one adsorbed ruthenium atom at a step with a triangular microfacet (B type) on the (111) surface of gold
functional: transition-state theory on r2SCAN+rVV10
remark: this method missed its lab check on barriers; the adatom is metastable, as it's lower once it enters or rearranges the surface; only a scale, as the barrier is under 3 kT
intralayer hop rate per path on the terrace, 250 °C: 1.8e+11 s⁻¹
intralayer hop rate per path on the terrace, 400 °C: 3.2e+11 s⁻¹